Computed values

Calculations on the a-Zr0.7La0.3O1.85/In2AsP insulator-semiconductor interface with r²SCAN (remark: a learned potential made the glass; this method failed its lab check) yield an insulator density of 5.411 g/cm³ and an insulator's optical permittivity of 4.270.
Calculations on the ScP/α-Ga2O3 (0001) interface with r2SCAN with HSE06 band edges (remark: this method failed its lab check) yield an electron barrier of 0.13 eV and a hole barrier of 4.49 eV.
With r2SCAN+rVV10, we obtain for P4/mbm V3B2(100) on P63/mmc Ti(10-10) a work of separation of 5.33 J/m², a shortest distance across of 2.23 Å and a contact potential of 0.22 eV.
With r2SCAN+rVV10 with HSE06 band edges, we obtain for hexagonal CdSe (0001)B/InAs (111)A a valence offset (film less substrate) of -0.65 eV and a conduction offset (film less substrate) of 0.52 eV.
Calculations on the AuCu3/InGaAs2 (001) interface with r²SCAN yield an interface energy of 0.86 J/m².
With r2SCAN+rVV10 with HSE06 band edges, we obtain for Ba2SnO4 (001)/RuS2 (100) a valence offset (film less substrate) of 0.46 eV and a conduction offset (film less substrate) of 3.14 eV.
With r2SCAN+rVV10 with HSE06 band edges, we obtain for Fm-3m Rh(110) on I-42d CuAlS2(110) (remark: this method failed a lab check: a barrier's change between two metals on one substrate) an electron barrier of 1.74 eV and a hole barrier of 1.40 eV.
Calculations on P-6m2 LiPd(0001) on Pnna GeAsSe(001) with r2SCAN+rVV10 (remark: this method failed a lab check: work of separation) yield a work of separation of 1.47 J/m².
With r²SCAN, we obtain for the PtSb/4H-SiC (000-1) interface an interface energy of 0.91 J/m².
Calculations on Fm-3m HfO2(110), distorted by relaxation, on Fm-3m Al(110) with r2SCAN+rVV10 (remark: this method missed its lab check) yield an electronic permittivity of the film along the normal of 4.65.
Calculations on CuZn(110) on ZrO2(210) (polar orthorhombic hafnia structure) with r2SCAN+rVV10 yield a spacing of 1.81 Å.
With r2SCAN+rVV10 with HSE06 band edges, we obtain for Zr3AlN (010) on Nb2O5 (001) (remark: this method failed a lab check: a barrier's change between two metals on one substrate) an electron barrier of 0.53 eV and a hole barrier of 3.57 eV.